DFT results

At the PBE level, NbMoN2 (space group #194) (+0.8% uniaxial strain along [0001]) shows a unit-cell parameter a of 2.884 Å, a unit-cell edge length c of 11.67 Å, a calculated density of 8.566 g/cc, an average distance from each atom to its closest neighbor of 2.186 Å, a minimum distance from Mo to its nearest neighbors of 2.157 Å and a distance from molybdenum to the furthest atom in its first coordination sphere of 2.157 Å.
At the PBE level, Ga6P5As (space group #146) shows a mean atomic volume of 21.3 Å3/atom.
According to PBE, WMoS3Se (space group #8) (-0.75% biaxial strain in the (100) plane) has a theoretical lowest direct bandgap of 1.471 eV.
At the Stillinger-Weber (force field) level, Zn2HgTe3 (space group #119) shows a modulus of rigidity (Hill average) of 17.70 GPa, a Hill-averaged Young's modulus of 47.31 GPa, a C11 of 77.22 GPa, a C12 of 31.35 GPa, a C13 of 37.99 GPa and a C33 of 66.26 GPa.
At the PBEsol level, NiCu (space group #187) (remark: doubtful) shows a density of states within about 0.2 eV of the Fermi energy of 0.824 states/eV per atom and a spin polarization near EF of -23.41 %.
At the LDA (VWN) level, a 2D form of Pb3GeSSe2Te (remark: doubtful) shows a conduction-band effective mass of 0.14 m₀.
At the PBE level, orthorhombic NiGe (space group Pnma) (+2% biaxial strain in the (010) plane) shows a distance from nickel to the furthest atom in its first coordination sphere of 2.838 Å and an out-of-plane strain normal to (010) of -2.769 %.
At the PET-OMAD-S (machine-learned potential) level, HgZnS2 (space group #186) shows an E_form of -0.47 eV per atom.
At the r2SCAN+rVV10 level, PAsO4 (space group #62) (-2.4% biaxial strain in the (001) plane) shows a theoretical lowest direct bandgap of 5.432 eV.
At the PBEsol level, a 2D form of MoReSe4 shows a work function Φ of 4.32 eV.
At the PBEsol level, BaAu2O4 (space group #88) shows a conduction-band effective mass of 2.43 m₀.
At the PBE level, In2GaAlSb4 (space group Pmm2) shows a mean atomic volume of 33.2 Å3/atom.